A Si dopant on a Zr site neighboring a Si dopant on a Zr site in m-ZrO₂ (charge -1, spin 1/2, about C1 symmetry, nucleus: Zr with 7 O at 2.07 to 2.26 Å, 3.37 Å from the atom with the most spin) was studied in r2SCAN on HSE06 geometries (remark: hardly checked against measurements for such a metal; this charge is never the stable one; the orbital term is left out, and may be large; the isotropic part lacks core polarization; in a test radical the isotropic part was over 25% off the all-electron value), where its axial ⁹¹Zr hyperfine coupling b (A∥ = a + 2b) equals -4.56 MHz.
Within hybrid DFT (HSE06), a Ba dopant on a Hf site neighboring a W dopant on a Hf site in monoclinic HfO₂ (space group P2₁/c) (charge -2, spin 1, about C1 symmetry, nucleus: Ba with 8 O at 2.35 to 3.34 Å, part of the defect, 3.38 Å from the atom with the most spin) is found to have a quadrupole coupling eQVzz/h of ¹³⁷Ba of 119 MHz, a field-gradient asymmetry η of 0.05 and a net spin on the atom (in its Voronoi cell) of 0.001 electrons.